| Compound | Symmetry | Functional | Result |
|---|---|---|---|
| MoNbAgO6 | P-31c | r2SCAN meta-GGA | distance to the next valence band 0.21 eV |
| InZn3Sr2 | Fmmm | r2SCAN meta-GGA | wavelength (dip in reflectance) 430 nm; reflectance (dip in reflectance) 23 % |